DFT results

Formula & Symmetry & System & Method & Remark & Result \\
\hline
ScYO₄ & #8 & - & PET-OMat-S+D3(BJ) (machine-learned potential) & - & wavenumber of the lowest-lying optical phonon at the Brillouin zone centre (negative if imaginary) 163.8 cm-1; lattice thermal conductivity at room temperature, averaged over x, y and z 11.69 W/mK; isotropic average of the lattice thermal conductivity tensor at room temperature in the absence of isotopic disorder 11.70 W/mK \\
ScNi₄Ga & #65 & - & SevenNet-0 (machine-learned potential) & - & shear modulus (VRH average) 61.41 GPa; VRH-averaged elastic modulus E 162.6 GPa; ν_VRH 0.324; longitudinal wave velocity of the polycrystalline aggregate 5.721 km/s; transverse wave speed cT in a polycrystalline solid 2.919 km/s; Debye temperature (elastic) 409.8 K \\
BeCd₃S₂Se₂ & #160 & - & r2SCAN+rVV10 & - & ΔHf -0.61 eV per atom \\
Na₂MnSnSe₄ & #82 & - & HSE06 & doubtful: it relaxed to a cell whose proportions differ from the given one's by over 8% & average electron effective mass 0.32 mₑ \\
HgBi₂F₈ & #12 & - & PBEsol & - & calculated E_gap 3.23 eV \\
SrO₂ & #63 & +2.25% uniaxial strain along [001], other dimensions held & GW (G0W0 from HSE06) & - & calculated minimum direct band gap 6.242 eV \\
AlB₄P₅ & #160 & - & PBEsol & - & N(E) within ~0.2 eV of EF 0.125 states/eV per atom \\
LaNi₂Si & #166 & - & PBEsol & doubtful: the average over energy may be far from the value at the Fermi level itself, and can even change the other way & N(E) within ~0.2 eV of EF 0.707 states/eV per atom \\
Ca₂NiPd & #71 & - & PBEsol & - & N(E) within ~0.4 eV of EF 0.463 states/eV per atom \\
Ir₆Zn₃ZrAl₂ & #71 & -0.75% biaxial strain in the (100) plane & PET-OMat-S (machine-learned potential) & without LO-TO splitting & highest-frequency Γ mode without LO–TO splitting 327 cm-1 \\
TiFeO3 & R3c & - & SevenNet-0 (machine-learned potential) & - & wavenumber of the lowest-lying optical phonon at the Brillouin zone centre (negative if imaginary) 131.6 cm-1 \\
ordered BeZnS₁.₂₅Se₀.₇₅ & #160 & - & PBEsol & - & ΔHf -0.83 eV per atom \\
Y2ScSi6 & P6/mmm & - & HSE06 & without LO-TO splitting & highest-frequency Γ mode without LO–TO splitting 465 cm-1 \\
Zr₅Ru₃ & #123 & - & CHGNet 0.3.0 (machine-learned potential) & - & wavenumber of the lowest-lying optical phonon at the Brillouin zone centre (negative if imaginary) 33.30 cm-1 \\
GaGeIO₆ & #149 & on the lattice of GaPbIO6 & sX-LDA & - & calculated E_gap 2.88 eV \\
Al₃P₂As & #44 & +0.8% biaxial strain in the (001) plane & r2SCAN & - & E_strained − E_unstrained 1.109 meV per atom; direction-averaged in-plane stress σip (positive for tension) 1.041 GPa \\